Calculated properties

The band of the Si-O stretch of OH bonded to Si (mixed with the Si-O stretch of O bonded to Hf and Si; the higher in wavenumber of 2 such; one mode per cell) at the reacting site after the step O-H* + O-HfCl3* → (O)2HfCl2* + HCl (earlier: HfCl4 binds at O-H and loses Cl as HCl) on SiO2 (amorphous, surface OH: 4.1 nm⁻²) (1.5 nm² cell) was studied in rev-vdW-DF2 (remark: not checked against measurements; one small patch, and a learned potential made the glass; the product may have lower forms), where its IR intensity per cell with the field normal to the surface equals 46 km/mol.
Within RPBE on r2SCAN geometries, dissolved Pt in Mo2C (Pbcn) (rich limits set by the pure elements or spontaneous vacancies, ignoring other compounds) (remark: not checked against measurements; a lower, disordered structure isn't counted; this route is in doubt) is found to have an equilibrium interstitial diffusion activation energy Q in the Mo-rich limit, measured from its lowest-energy site of 4.75 eV and an equilibrium interstitial diffusion activation energy Q in the C-rich limit, measured from its lowest-energy site of 5.02 eV.
SiCl4* → SiCl3* + Cl* on Ni/Si-terminated NiSi(111) with 0.6 iPr-dad per nm² (1.54 nm² cell, iPr-dad: 1,4-diisopropyl-1,4-diazabutadiene) was studied in harmonic transition-state theory on r2SCAN+rVV10//rev-vdW-DF2 (remark: the same calculation in rev-vdW-DF2 missed its lab check on clean surfaces' barriers; the saddle is mainly another motion than the bond's breaking; may be too fast, as any rise to the separated fragments isn't counted), where its log10 k_f(200 °C) in s⁻¹ equals 7.7, its log10 k_f(300 °C) in s⁻¹ equals 8.5, its log10 k_f(400 °C) in s⁻¹ equals 9.1 and its log10 γ (reaction probability per gas-phase collision with the surface, no blocking by the layer, 300 °C) equals -3.0.
An O atom (bonded to 2 Ga and 1 Zn; 3.18 Å from the defect) at an O vacancy with one H 4.0 Å away (charge -1; as H on metal; the missing O was bonded to 1 In, 1 Ga and 1 Zn; the metals nearest to the vacant site are Ga at 1.4 Å, In at 1.7 Å, Zn at 2.2 Å, Zn at 3.3 Å and In at 3.5 Å) in InGaZnO4 in the amorphous state was studied in HSE06 on r2SCAN geometries (remark: such values missed their lab check; a learned potential made the glass; metals trap two of the electrons, and in HSE06 such forms are almost never as stable as charge +1), where its ¹⁷O quadrupolar coupling constant C_Q equals 4.08 MHz.
Within rev-vdW-DF2, the reaction AlI3* → AlI2* + I* on Al-terminated γ-TiAl(110) precovered with 8.8 Cl per nm² (1.37 nm² cell) (remark: this method missed its lab check on clean surfaces' barriers; the surface itself rearranges; the layer rearranges into a higher form than its reference, and a lower one may exist; the layer has a lower arrangement that the search missed; the search may have missed a lower arrangement of the layer; may include a further rebuilding of the surface; the layer is metastable) is found to have an intrinsic activation energy of the surface step, from the adsorbed reactant of 0.60 eV.
Within ωB97X-D3(BJ), gas-phase oxidative addition of GeH4 at Pt(CH3)2(cod) to form PtH(GeH3)(CH3)2(cod) (cod: 1,5-cyclooctadiene) is found to have an atomic charge of Pt in the first reactant from Hirshfeld population analysis of 0.36 e, a length of the reacting Ge–H bond in the second reactant of 1.53 Å, a Ge–H Mayer bond order in the second reactant (reacting bond) of 0.96 and a Hirshfeld charge on Ge in the second reactant of 0.24 e.
Within HSE06, a Ga–C defect pair (Ga_Al–C_O) in corundum (aluminium oxide) (charge +3, spin 1/2, about C1 symmetry, nucleus: O with 4 Al at 1.85 to 2.01 Å, 2.49 Å from the atom with the most spin) is found to have a principal component of A(¹⁷O) with the smallest absolute value of -10.3 MHz, a ¹⁷O A-tensor eigenvalue of intermediate magnitude of -10.7 MHz, a principal component of A(¹⁷O) with the largest absolute value of -32.3 MHz and a core contribution to the ¹⁷O Fermi contact term of 5.52 MHz.
rock salt GaN with Mg on 8.33% of the cation sites and Sn on 8.33% of the cation sites (stress-free, one quasi-random Ga40Mg4Sn4N48 cell) was studied in r2SCAN+rVV10 (remark: this method missed its lab check), where its energy relative to the wurtzite phase equals 709.3 meV per formula unit.
Within HSE06, V_Ga near the SiO2/GaN interface on the polar faces of GaN (3.9 Å into the GaN from interface 2, the N face, (000-1), of GaN against SiO2, at a site bonded to 4 N) (remark: one site in one model; a metastable level; the defect moves or rebonds away from this site; this method missed its lab check) is found to have an ε(+1/0) − E_VBM, GaN of 0.83 eV, a trap depth below the GaN conduction band edge, +1/0 transition of 2.38 eV, an E(+1/0) − E_V, with E_V of amorphous SiO2 of 1.90 eV and a trap level (+1/0) below E_C of a-SiO2 of 5.57 eV.
A Se–Pt defect pair (Se_Si–Pt_Si) in Si (elemental silicon) (net spin 0 μB at charge +2 and 1 μB at charge +1) was studied in DD-r2SCAN, where its (2+/+) defect level above the top of the valence band equals 0.27 eV and its (2+/+) defect level below the bottom of the conduction band equals 0.88 eV.
An O atom (bonded to 3 In and 1 Zn; 3.07 Å from the defect) at an O vacancy holding one H (charge +1; as H on metal; the missing O was bonded to 2 In and 2 Zn; nearest metals Zn at 1.9 Å, Zn at 1.9 Å, In at 2.1 Å, In at 2.5 Å and Zn at 3.7 Å) in amorphous In-Ga-Zn-O (In:Ga:Zn = 3:1:1) was studied in HSE06 on r2SCAN geometries (remark: such values missed their lab check; a learned potential made the glass), where its ¹⁷O quadrupolar coupling constant C_Q equals 1.05 MHz.
the Ni(acac)2–NH3–H2 thermal ALD process for Ni on Ni(111) (doses: 10 Pa for 2 s then 100 Pa for 10 s then 100 Pa for 10 s, with 5 s purges, acac: acetylacetonate) was studied in a mean-field microkinetic model on rev-vdW-DF2 (worse than guessing on published processes) (remark: this model missed its lab check; may miss an oxide, with no Hubbard U; the model has no sink for the precursor's carbon, so any that stays limits growth; no sign that the precursor is stable; the precursor may go on decomposing, so the real window may end far lower; the film may be impure), where its upper bound of the ALD temperature window, 50–400 °C scan equals 400 °C.
Within binary-encounter-Bethe (BEB) theory on G0W0 levels//ωB97X-D3(BJ), gaseous As(OMe)2 (name: dimethoxoarsenic) (remark: this method missed its lab check) is found to have a σ_max (total electron-impact ionization) of 13.4 Å².
the aqueous cleavage of the Zr-O bond of ZrF3-OZr(OH)3 (a cluster model of ZrO2) by H3PO4 (3 further explicit waters, etchant at 1 mol/L, a second alternative to the lowest path found, a path on which the metal first binds the new group) was studied in r2SCAN-D4/SMD//B3LYP-D4 (remark: this method missed its lab check; the metal has fewer neighbors than in many solids, so may react far more easily than its film; the metal may hold too few waters; ωB97M-V's barriers on metals are below measured ones; forms with a further bridge, which can be much lower, were left out), where its largest free energy barrier at 25 °C measured from the reactants or any preceding minimum equals 39.0 kJ mol⁻¹.
Within RPBE on r2SCAN geometries, Y migration by the vacancy mechanism in Au (Fm-3m) (on Au's site, paired with a vacancy of Au) (remark: the same calculation in r2SCAN missed its lab check on differences between solutes) is found to have an activation energy for diffusion including vacancy formation, thermal equilibrium vacancies of 0.84 eV and an activation energy of diffusion at a fixed vacancy concentration of 0.55 eV.
an adatom of fluorine on the CoSi2(110) surface terminated by a mixed cobalt–silicon layer (the most weakly bound atom of an adsorbed layer of 4.9 F atoms/nm² (4 per cell), with the others left on the surface, most stable site) was studied in rev-vdW-DF2, where its vibrational wavenumber of F in the frozen host (lowest of its three modes) equals 70 1/cm, its frequency ν of the second stiffest of the three localized F modes with the host held fixed equals 125 1/cm and its frequency ν of the stiffest of the three localized F modes with the host held fixed equals 568 1/cm.
a (100) slab in vacuum with 7 cation layers cleaved from bulk rock-salt MgO (space group Fm-3m) (3×3 cell, bare, doped with 1 Be for Mg per 79 Å² cell, dopants in the outermost cation layer) was studied in r2SCAN+rVV10 (remark: not checked against measurements), where its average bond-vector change from doping in cation layer 7, counting from the doped side equals 0.00 Å.
the third intermediate in the aqueous cleavage of the Si-N bond of Si(NH2)2F-N(SiH3)2 (a cluster model of silicon nitride) by H2PO4⁻ (3 further explicit waters, etchant at 1 mol/L, associative path; at this point: adduct) was studied in ωB97M-V/SMD//B3LYP-D4, where its WBI(Si–N_leaving) equals 0.60, its net atomic charge of the silicon centre from intrinsic atomic orbitals equals 1.78 e and its q_IAO(leaving N) equals -1.32 e.
The removal of one surface atom as H2O(g) on initially bare tetragonal SrTiO3(001), SrO-ended, after adsorbing 5.0 HF per nm² (1.21 nm² cell) was studied in r2SCAN+rVV10 (remark: not checked against measurements; a rebuilt layer, which a real surface needn't reach; an upper bound), where its lowest-energy removal cost among the sites examined, any ligands taken off the surface equals 1.37 eV.
Within HSEsol, a Li–Sc defect pair (Li_i–Sc_Hf) in baddeleyite-type hafnium dioxide (in its lowest form at each charge) (remark: not checked against measurements) is found to have a relaxation volume ΔV_rel of the 0 charge state of 2.6 Å³, a dE_f/dε for biaxial strain in the (001) plane, tension positive, q = 0 of -26 meV/% and a ∂E_form/∂ε for [100] uniaxial loading with free lateral relaxation, tensile strain positive, charge 0 of -40 meV/%.
An O atom (bonded to 1 Ga and 3 Zn; 3.44 Å from the defect) at interstitial H (charge -1; as a hydroxyl; nearest metals Zn at 2.4 Å, Zn at 2.4 Å, Ga at 2.5 Å, Zn at 2.9 Å and Zn at 3.1 Å) in amorphous Ga-Zn oxide (Ga:Zn = 1:2) was studied in r2SCAN (remark: not checked against measurements; a learned potential made the glass; metals trap two of the electrons, and in HSE06 such forms are almost never as stable as charge +1; includes a lasting rearrangement of the glass; without the cell's charged background, about 0.2 eV higher per unit of positive charge; with the core hole its sign may differ), where its O 1s binding energy shift in the initial-state approximation, relative to the O mean in the pristine film equals -0.06 eV and its O 1s BE shift (initial state only, same atom, defective minus pristine) equals -0.03 eV.
Within optB88-vdW//rev-vdW-DF2, CH3OH* dissociation to CH2OH* and H* on Ir(211) with 1.6 preadsorbed methylcyclopentadienyl groups per nm² (1.82 nm² cell) (remark: the same calculation in rev-vdW-DF2 missed its lab check on clean surfaces' barriers) is found to have an intrinsic activation energy of the surface step, from the adsorbed reactant of 0.69 eV and an activation energy of the reverse reaction from the separately adsorbed products of 1.26 eV.
Si nitride Si-N bond cleavage by HF2⁻ (Si(OH)3-NH2 cluster, aqueous phase) (1 further explicit water, etchant at 1 mol/L, associative path) was studied in r2SCAN-D4/SMD//B3LYP-D4 (remark: this method missed its lab check; the change with temperature is unreliable; with so few waters the barrier may be far off; ωB97M-V's Si-N barriers are far below those from measured etch rates), where its base-10 logarithm of the per-bond Eyring rate in s⁻¹ at 80 °C and an etchant concentration of 1 mol L⁻¹ equals 4.8.
Within optB88-vdW//rev-vdW-DF2, the elementary step C2H5* + * → CH3* + CH2* on Rh(100) (remark: the same calculation in rev-vdW-DF2 missed its lab check) is found to have an intrinsic activation energy of the surface step, from the adsorbed reactant of 1.03 eV.